r2SCAN+rVV10 gives orthorhombic Nb2NiSe5 (Cmcm) a C_abs/V of a small sphere in water (400–700 nm) of 15 μm²/μm³ and a C_abs/V of a small sphere in water (700–1350 nm) of 4.7 μm²/μm³.